LAK on r²SCAN geometries gives an O atom (bonded to 1 In, 1 Ga and 2 Zn; to 1 Ga and 2 Zn without the defect; 3.70 Å from the defect) at an O vacancy (charge +2; the missing O was bonded to 2 In and 2 Zn; nearest metals In at 2.0 Å, Zn at 2.5 Å, In at 2.6 Å, Zn at 3.1 Å and Zn at 3.3 Å) in amorphous InGaZnO4 of low density (5.53 g/cm³) (remark: such values missed their lab check; a learned potential made the glass; includes a lasting rearrangement of the glass; the sign means little, as η is near 1) a quadrupole coupling C_Q of ¹⁷O of -2.82 MHz.